Formula	Symmetry	System	Method	Remark	Result
Al4 As4 In1 Sb1	Cm, no. 8	-	HSE06	-	harmonic average of the effective mass of holes over crystal directions 0.261 m0
Bi1 Br6 Cs1 Li2	R-3, no. 148	-	r2SCAN	-	harmonic average of the effective mass of holes over crystal directions 2.315 m0
4H-cadmium(II) bromide	-	freestanding sheet, 1L	mTASK	doubtful	harmonic average of the effective mass of holes over crystal directions 1.163 m0
F1 H1 Mg4 N2	Imma, no. 74	-	mBJ	doubtful	harmonic average of the effective mass of holes over crystal directions 1.132 m0
Bi1 Sb5 Se6 Te3	Cm, no. 8	-	r²SCAN+D3(BJ)	-	harmonic average of the effective mass of holes over crystal directions 0.303 m0
In2 Sb4 Te9	Cm, no. 8	-	r²SCAN+D3(BJ)	doubtful: the gap is so narrow that the bands may be inverted	harmonic average of the effective mass of holes over crystal directions 0.306 m0
Ge1 S1 Se7 Sn3	Cm, no. 8	freestanding sheet, thickness of 2 layers	rVV10	doubtful: the gap is so narrow that the bands may be inverted	harmonic average of the effective mass of holes over crystal directions 0.313 m0
Y2SiGeO7	P43	-	r2SCAN	-	harmonic average of the effective mass of holes over crystal directions 5.752 m0; G_Hill 64.07 GPa; isotropic Young's modulus in the Voigt–Reuss–Hill (VRH) scheme 168.4 GPa; alloy formation enthalpy from the P43212 parent compounds Y2Ge2O7 and Y2Si2O7 1.056 meV/atom; Poisson's ratio from the Hill-averaged bulk and shear moduli 0.314; speed of sound (longitudinal, polycrystalline) 7.111 km s⁻¹
ZrBrCl	R3m	sheet, 3 layers	r2SCAN	-	harmonic average of the effective mass of holes over crystal directions 0.451 m0
Cu2 In1 S6 Sn2 Y1	C2, no. 5	-	optB88-vdW	-	harmonic average of the effective mass of holes over crystal directions 0.965 m0
Cd3 K3 Na3 Pb1 S12 Sn2	C2, no. 5	-	MS2	-	harmonic average of the effective mass of holes over crystal directions 1.026 m0; median energy of optical transitions 5.970 eV
Mg2Hg2TeSe3	Pm	-	GLLB-SC	doubtful	harmonic average of the effective mass of holes over crystal directions 0.310 m0
Bi1 Mg1 O3	R-3, no. 148	-	r2SCAN	-	harmonic average of the effective mass of holes over crystal directions 1.721 m0
As2 P2 Pd4 Zr3	I-42m, no. 121	-	PBEsol	-	harmonic average of the effective mass of holes over crystal directions 0.356 m0
Al1 P3 Sc2	C222, no. 21	-	PBEsol	-	harmonic average of the effective mass of holes over crystal directions 1.698 m0
Cr1 I1 Te2	C2/m, no. 12	freestanding sheet, thickness of 2 layers	r²SCAN+D3(BJ)	doubtful	harmonic average of the effective mass of holes over crystal directions 1.457 m0